Al3 B1 Ga1 P5 (space group R3m), ε_biax = -1% in the (0001) plane | DFT (PBEsol) (remark: doubtful) | static dielectric constant ε0: 11
Mg3Zr (space group P4/mmm) | DFT (LDA) | near-Fermi-level density of states (DOS, window half-width ≈ 0.2 eV): 0.611 states/eV per atom | mean Fermi speed: 4.883 10⁵ m/s
Br3 Cl1 H2 Sc2 (space group P3m1) | PET-MAD-S 1.6+D3(BJ) (machine-learned potential) | shear modulus (VRH average): 22.96 GPa | Young's modulus (Voigt–Reuss–Hill average): 56.95 GPa | C11: 131.1 GPa | C12: 33.97 GPa | C13: 6.70 GPa | C33: 38.43 GPa
Fe1 N1 Ni2 Pt1 (space group P4/mmm) | DFT (LDA) (remark: not the ground state) | magnetic moment: 0.0 μB per atom
ordered Mg₀.₇₅Hg₀.₂₅Te (space group P4̄3m), at 4 GPa | DFT (PBEsol) (remark: without LO-TO splitting) | highest phonon wavenumber at q = 0 (without LO–TO splitting): 296 cm-1
La2 O1 S2 (space group Ibam) | DFT (r2SCAN) | a-axis length: 6.511 angstrom | unit cell dimension b: 11.69 angstrom | lattice constant c: 5.937 angstrom | density: 5.260 g/cc | mean NN distance: 2.593 angstrom | mean interatomic distance between sulfur and its 7 nearest neighbouring atoms: 3.065 angstrom
Mg4TaNbN6 (space group Cm), +2.4% biaxial strain in the (100) plane | DFT (r2SCAN) | min. optical phonon freq. at Γ (imag. as negative): 152.2 cm-1 | average high-frequency dielectric constant: 5.065 | mean long-wavelength refractive index: 2.251
Br2 Cl4 In1 Rb1 Sn1 (space group C2) | DFT (PBEsol) | formation energy from the elements: -1.3 eV/atom
Be1 Te2 Zn1 (space group P4̄m2) | optB88-vdW | computed band gap Eg: 1.8 eV
Ag1 In4 Ni1 (space group P4/mmm), at 3 GPa | HISS | atomic volume: 21 Å^3/atom
Au1 H4 N1 S4 W1 (space group I4̄) | vdW-DF2 | formation energy from the elements: -0.5 eV/atom
HfIr2Ga (space group I4/mmm) | vdW-DF-cx (remark: without LO-TO splitting) | highest phonon wavenumber at q = 0 (without LO–TO splitting): 205 cm-1
Na1 S2 Sc1 (space group R3̄m) | DFT (PBEsol) | formation energy from the elements: -1.8 eV/atom
Mg5S4Se (space group I4/mmm) | DFT (r2SCAN) | density: 2.999 g/cc | mean NN distance: 2.586 angstrom | a-axis length: 3.722 angstrom | lattice constant c: 26.28 angstrom | average Mg-site bond length (6 nearest neighbors): 2.631 angstrom
argon (space group P6₃/mmc), at 3 GPa | rVV10 | computed band gap Eg: 8.8 eV; vs measured: Ar (solid, Fm-3m) at ambient pressure: band gap = 14.16 eV
As1 In6 P2 Sb3 (space group P3m1) | PET-OMat-S (machine-learned potential) | formation energy from the elements: -0.1 eV/atom
Cd3 Cl2 Te2 (space group I2₁3) | DFT (PBEsol) | hole eff. mass (directional harmonic avg.): 1.752 m0 | shear modulus (VRH average): 7.04 GPa | Young's modulus (Voigt–Reuss–Hill average): 18.30 GPa | C11: 22.76 GPa | C12: 11.50 GPa
Hf5 Ni3 (space group P4/mmm) | SCAN (remark: doubtful: it includes the strain energy of another functional's geometry) | formation energy from the elements: -0.4 eV/atom
Co6 Ga1 Sn4 Zn1 (space group P6/mmm) | GAM | near-Fermi-level density of states (DOS, window half-width ≈ 0.4 eV): 1.087 states/eV per atom | spin polarization near the Fermi level: -72.32 % | largest single-site spin moment (m_max): 1.431 μ_B
In7 N3 Sb4 (space group R3), at 4 GPa | DFT (r2SCAN) | a-axis length: 10.67 angstrom | lattice constant c: 9.972 angstrom | density: 6.754 g/cc | mean NN distance: 2.378 angstrom | minimum first-shell distance around Sb: 2.733 angstrom | largest Sb–ligand distance in the first coordination shell: 2.816 angstrom
ordered Sr₃As₀.₅P₁.₅ (space group Cm) | hybrid DFT (HSE06) (remark: doubtful: it relaxed to a cell whose proportions differ from the given one's by over 8%) | hole eff. mass (directional harmonic avg.): 0.630 m0 | shear modulus (VRH average): 14.90 GPa | Young's modulus (Voigt–Reuss–Hill average): 38.67 GPa | ω_max(Γ) of the simulation cell: 245.8 cm-1 | Poisson's ratio (Hill): 0.298 | vL (polycrystal): 3.800 km/s
Sr2PbO4-type cadmium orthostannate | r2SCAN+D3(BJ)-ATM | computed band gap Eg: 1.2 eV
Ag1 Na1 Si1 Te4 Zn1 (space group I4̄) | DFT (LDA) (remark: doubtful: it includes the strain energy of another functional's geometry) | formation energy from the elements: -0.3 eV/atom
famatinite Cu₃SbS₄ (space group I4̄2m), ε_biax = +0.8% in the (100) plane | hybrid DFT (HSE06) (remark: doubtful) | computed smallest direct gap: 0.783 eV; vs measured: unstrained Cu3SbS4 (famatinite, I-42m): band gap = 0.74 eV (298 K)